DFT results

HSE06-D3(BJ)//r²SCAN+rVV10 gives the etch step (*O)2SiF2 + HCl(g) + H2O(g) → (*O)SiClF2 + *OH + H2O(g) (HCl breaking the Si-O back bond, with H2O as the proton's relay; once the site has reacted with 1 HF) on α-cristobalite SiO2(101) with 4.9 single Si-OH groups per nm² (1.63 nm² surface cell) (remark: r2SCAN+rVV10 missed its lab check on barriers; a higher saddle may lie on the way; the saddle covers only a later part of the step; the saddle covers only part of the step) an energy barrier from the start of the reaction path of 1.06 eV, a TS energy relative to separated reactants of 0.08 eV and a reverse activation energy from the adsorbed products of 0.40 eV.
RPBE//r²SCAN+rVV10 gives the reaction SiH4(g) → SiH3* + H* (dissociative adsorption) at the two atoms of the upper terrace's last dimer (bare Si and bare Si) on clean stepped Si(001)-2×1 with rebonded SB steps (4.73 nm² surface cell) (remark: r2SCAN+rVV10 missed its lab check on barriers; the steps were kept buckled, though a level form with spins is lower in some methods) an activation energy with respect to the adsorbed reactant of 0.25 eV, a transition state energy with respect to the isolated reactants of 0.29 eV, an energy barrier of the reverse step of 1.94 eV and a max(E_j − E_i) over all states i and later states j of the reaction path of 0.29 eV.